DFT results

crystal & symmetry & system & theory & result \\
\hline
Fe-Pt-Al compound Fe2PtAl3 & P4/mmm & +2% uniaxial deformation along [100], cell otherwise fixed & HSE06 & calculated bandgap energy 0.0 eV \\
Ba4SbAsBr2 & I-4m2 & - & PET-OMat-S (machine-learned potential) & G_Hill 13.65 GPa; isotropic Young's modulus in the Voigt–Reuss–Hill (VRH) scheme 33.81 GPa; second-order elastic constant C11 62.36 GPa; second-order elastic constant C12 8.68 GPa; second-order elastic constant C13 7.93 GPa; second-order elastic constant C33 30.60 GPa \\